Calculated properties

crystal & space group & system & method & remark & result \\
\hline
otherwise clean GaN(10-10) with one Sc atom in the nearest like top site that isn't bonded to the site & - & reaction CH3* + H* → CH4(g) (recombinative desorption) at two bonded surface atoms (Ga-CH3 and N-H), 1.32 nm² slab cell & HSE06-D3(BJ)//r²SCAN+rVV10 & not checked against measurements & energy change of reaction, final state = separated products 1.77 eV; ΔEr to the adsorbed product state, prior to desorption 1.25 eV; E_des (product) 0.52 eV \\
amorphous In-Ga-O with In:Ga = 3:1 & - & O atom (bonded to 3 In and 1 Ga; 2.62 Å from the defect) at interstitial H (charge +1; as a hydroxyl; nearest metals Ga at 2.5 Å, In at 2.6 Å, In at 2.9 Å, In at 3.0 Å and In at 3.1 Å) & LAK on r²SCAN geometries & such values missed their lab check; a learned potential made the glass & oxygen-17 quadrupolar coupling C_Q -4.17 MHz \\
tetragonal rutile tin dioxide & - & Hg on the Sn site, charge +1, spin 1/2, about C2h symmetry, nucleus: O with 1 Hg at 2.05 Å and 2 Sn at 2.09 to 2.13 Å, 2.65 Å from the atom with the most spin, mean of 2 alike & DD-PBE0 on HSE06 geometries & the sign means little, as η is near 1 & ¹⁷O CQ -11.0 MHz \\
diffusion of the interstitial C along the (103)[010] symmetric tilt grain boundary in C11b WSi2 & - & - & RPBE & not checked against measurements & point-defect segregation energy from bulk WSi2 (negative if exothermic) -2.51 eV \\
tungsten mononitride (WN) & Pm-3m, no. 221 & Re on the W site & r²SCAN & not checked against measurements & dissolution energy of Re with elemental bulk Re and W as reference states 0.72 eV \\
the reaction SiH3CH3* → CH3* + SiH3* on Co/Si-terminated CoSi(100) precovered with 20.5 Co per nm² & - & 1.17 nm² cell & RPBE//rev-vdW-DF2 & an adsorbed state may be short-lived; the path may rise further; only an estimate, as no saddle converged; further bonds break past the saddle & ETS − E(separately adsorbed products) 0.60 eV \\
amorphous In-Zn-O with In:Zn = 5:1 & - & O atom (bonded to 3 In and 1 Zn; 3.28 Å from the defect) at interstitial H (charge +1; as a hydroxyl; nearest metals Zn at 2.3 Å, Zn at 2.3 Å, In at 2.5 Å, In at 2.6 Å and In at 2.7 Å) & r²SCAN & not checked against measurements; a learned potential made the glass; without the cell's charged background, about 0.2 eV higher per unit of positive charge; with the core hole its sign may differ & initial-state ΔBE(O 1s) vs. the O mean in the defect-free film 0.38 eV; initial-state oxygen 1s core-electron binding energy minus that of the same atom without the defect 0.10 eV \\
MgZnO2 (Pmc2₁) with 6.25% Nb substitution for Zn (1.3×10²¹ cm⁻³) & - & neutral dopants arranged periodically in an ordered alloy, fixed undoped r2SCAN cell, without spin-orbit interaction & LAK on r²SCAN geometries & not checked against measurements & total magnetization per dopant atom 2.02 μ_B; magnetisation projected onto the Nb atom 1.51 μ_B; magnetization on the sites adjacent to Nb 0.13 μ_B \\
niobium nitride (NbN) & P-6m2, no. 187 & Ta impurity, element-rich limits at μi = μi(pure element) or where a vacancy formation energy reaches zero, other compounds neglected & PBEsol on r²SCAN geometries & the same calculation in r2SCAN missed its lab check & activation energy for Nb-vacancy-mediated diffusion at equilibrium under Nb-rich conditions, referenced to the most stable site 6.87 eV; N-rich equilibrium activation enthalpy of diffusion via V_Nb, with its most stable site as the zero of energy 4.21 eV \\
beta-silicon nitride & - & Nb on the Si site, charge 0, spin 1/2, about Cs symmetry, nucleus: Si with 4 N at 1.69 to 1.74 Å, 3.03 Å from the atom with the most spin, mean of 2 alike & DD-PBE0 on HSE06 geometries & - & Voronoi spin population of the atom 0.009 electrons \\
wurtzite aluminum nitride & - & Al-site vacancy next to C on the N site, μ_tot(q = +2) = 0 μB, μ_tot(q = +1) = 1 μB & r²SCAN & it has rearranged away from the named sites; the same atoms are lower as another defect; one charge is never the lowest (negative U); an unsure charge correction; such values missed their lab check & reorganization energy in charge state +2, from the optimized geometry of charge state +1 1.08 eV; Huang–Rhys factor in charge state +2, starting from the geometry of charge state +1 14; effective phonon frequency ħΩ for charge state +2 in the +2/+1 configuration coordinate diagram 70 meV; reorganization energy in charge state +1, from the optimized geometry of charge state +2 1.11 eV; Huang–Rhys factor in charge state +1, starting from the geometry of charge state +2 16; effective phonon frequency ħΩ for charge state +1 in the +2/+1 configuration coordinate diagram 66 meV \\
ordered GeSe0.75S0.25 & P-1, no. 2 & Li on the Ge site, ordered alloy, 2i site coordinated by 1 S and 2 Se, mean distance 2.53 Å & DD-RSH-CAM + a hydrogenic model with r²SCAN's band mass & this method missed its lab check & acceptor ionization energy (0/-1) 0.04 eV; (0/-1) level's depth below the conduction band minimum 1.37 eV \\
ordered Mg0.125Zn0.875Se & F-43m, no. 216 & Ge on the Zn site, ordered-alloy cell, site 4b, Se coordination number 4, mean interatomic distance to these Se atoms 2.47 Å & r²SCAN with HSE06 band edges & - & zero-phonon energy for hole capture at a centre of charge 0 1.29 eV; lattice reorganization energy λ (h⁺ capture, initial q = 0) 0.36 eV; average vibrational quantum for hole capture by a center of charge 0 21 meV; lower bound on the Huang–Rhys factor S for hole capture in charge state 0 17.6; classical barrier height Eb for nonradiative h⁺ capture at q = 0 0.59 eV; spectral width of the emission at T = 300 K (h⁺ capture, initial q = 0) 0.33 eV \\
carbon (C) & Fd-3m, no. 227 & substitutional N next to substitutional Al, Cs geometry, charge q = -1 & PBEsol at r²SCAN's lattice & - & ⟨d(N–C)⟩ over 2 C neighbors of the defect N 1.412 Å \\
bixbyite-structure In2O3(111) surface hydroxylated with 3.4 bridge-bonded OH per nm² & - & reaction OH* + H2O2 → OOH* + H2O (surface group's replacement), 1.78 nm² slab cell & transition-state theory on HSE06-D3(BJ)//r²SCAN+rVV10 & not checked against measurements; a higher saddle may lie on the way; the barrier may be largely the molecule's release from another site; the products lie above the transition state; the saddle may be that of another motion; this method's largest rise lies between other states & log10 of the rate coefficient in s⁻¹ for crossing the barrier out of the adsorbed state at 100 °C 8.7; log10 of the rate coefficient in s⁻¹ for crossing the barrier out of the adsorbed state at 200 °C 9.7; log10 of the rate coefficient in s⁻¹ for crossing the barrier out of the adsorbed state at 300 °C 10.3; log10 of the rate coefficient in s⁻¹ for crossing the barrier out of the adsorbed state at 400 °C 10.8 \\
Sn diffusion along the coincidence interface of Cu(111) with C-terminated 3C-SiC(-1-1-1) & - & coincidence-site match of 13:9 surface cells, θ = 13.9°, SiC strain -1.4%, -1.4% & RPBE & the same calculation in r2SCAN missed its lab check; an idealized interface & energy change on segregation from the lowest-energy site in bulk Cu (negative if energetically favourable) -0.31 eV \\
cubic boron arsenide & - & Ga on the B site, electrically neutral & PBEsol (partly with r²SCAN force constants) + T-matrix & not checked against measurements & minimum resonant phonon-scattering frequency, sharp or broad, from the phase shifts δ(ω) 3.5 THz \\
aqueous-phase oxidation of the Ge-Ge bond of GeH(OH)2-GeH3 (Ge cluster model) by H2O2 + HF & - & +3 explicit H2O, [preassociated etchant] = 1 M, stepwise oxidation & PBE0-D3(BJ)/SMD//B3LYP-D4 & this method missed its lab check & ΔG(separated reactants → product complex) at 25 °C -354.7 kJ/mol \\
unfunctionalized (0001) face of hexagonal La2O3 & - & F atom (bonded to C; one of 5 alike) of intact adsorbed hexafluoroacetylacetone (enol), surface coverage 0.83 nm⁻² & r²SCAN ΔSCF on r²SCAN+rVV10 geometries & not checked against measurements & initial-state part of the F 1s shift (relative to F bonded to C in gaseous Hhfac, a weighted mean over 6 such atoms) -0.65 eV \\
(2×1)-reconstructed germanium (100) surface with one hydrogen atom bonded to each dimer atom & - & recoil ejection of Ge from the surface, θ = 0° kick along the outward normal to Ge, 10.96 eV, anchored by 4 Ge-Ge bonds, 2.72 Å below the highest atom, 1.28 nm² cell, 0 K, single trajectory & r²SCAN molecular dynamics & - & germanium height increase Δh at 268.82 fs 6.52 Å \\
silanol-terminated SiO2 (α-cristobalite, (101) face) with 4.9 single ≡Si–OH sites per nm² & - & O atom (in C2H7O3Si; bonded to H and O; accepting an H bond from O, donating an H bond to O) of the adsorbed product of the step O-SiHMe2* + O3 → O-SiMe2(OOOH)* (earlier: SiH2Me2 binds at O-H and loses H as H2), surface coverage 0.61 nm⁻² & r²SCAN ΔSCF on r²SCAN+rVV10 geometries & its lab check passed, but had no case like this; the product may have lower forms & initial-state O 1s chemical shift referenced to the substrate signal 1.48 eV \\
B-Gd codoped zincblende AlN with 8.33% and 8.33% of the cations replaced, respectively & - & fully relaxed Al40B4Gd4N48 supercell, one special quasi-random structure & HSE06 on r²SCAN+rVV10 geometries & this method missed its lab check; 4f levels left out & theoretical band gap (counting any defect levels) 3.9 eV \\
TiO2:Zn,Ta (rutile, 1 Zn_Ti + 2 Ta_Ti in 16 f.u.) & - & most stable configuration found, cell and ions fully relaxed, Cm symmetry & PBEsol & not checked against measurements; the rutile cell can't hold a distortion that may lower it & lowest optical phonon frequency ω(Γ) for the 48-atom cell with no LO-TO correction 52 cm⁻¹; highest Γ-point optical phonon frequency (48-atom cell, without LO-TO splitting) 847 cm⁻¹ \\
C on Si's site near the interface of nitrided SiO2 on the polar faces of 4H-SiC & - & SiO2/C-face 4H-SiC(000-1) after nitridation, within the amorphous SiO2 layer 1.9 Å from interface 2, bonded neighbors of the site: 4 O & HISS & one site in one model; includes a wider rearrangement of the stack; its rebonding leaves an atom further out short of a bond; involves a charge that breaks a bond of the interface's own; not converged with the cell's size; the same calculation in HSE06 missed its lab check & (0/-1) charge transition level above the VBM of 4H-SiC 2.24 eV; (-1/-2) charge transition level above the VBM of 4H-SiC 2.66 eV \\